Simulation summary

Calculations on a complex of O in an interstitial position and a substitutional N atom (O_i–N_Ge) in Ge-I (experimental lattice constants, q = -1) with DFT (r2SCAN) yield a Bader partial charge q on one germanium atom lying 3.5 Å from the defect center of -0.02 e, a Bader partial charge q on one germanium atom lying 3.7 Å from the defect center of -0.01 e, a Bader partial charge q on one germanium atom lying 3.9 Å from the defect center of 0.00 e, a Bader partial charge q on one germanium atom lying 4.1 Å from the defect center of -0.01 e, a Bader partial charge q on one germanium atom lying 4.3 Å from the defect center of -0.02 e and a Bader partial charge q on one germanium atom lying 4.4 Å from the defect center of -0.01 e. With DFT (r2SCAN), we obtain for a complex of H in an interstitial position and an Al substitutional on Ge (H_i–Al_Ge) in rutile GeO2 (space group P4_2/mnm, no. 136) (q = 0) a Bader partial charge q on one germanium atom lying 3.6 Å from the defect center of 2.59 e and a Bader partial charge q on one oxygen atom lying 4.6 Å from the defect center of -1.30 e. With r2SCAN on r2SCAN+rVV10 geometries, we obtain for a surface Ge atom (bonded to H, 2 Ge and Si; 1.5 Å below the surface's top heavy atom) of Si0.5Ge0.5(100) with Si–OH and Ge–H on every dimer, alternating sides along the dimer row (remark: one random arrangement of the alloy) a Bader atomic charge q(Ge) in the electronic ground state of 0.20 e and a Bader charge on Ge in the core-hole state, including the charge of the hole of -0.18 e.